CeCo3B2 in P6/mmm by rev-vdW-DF2 => magnetic moment 0.00 μB/atom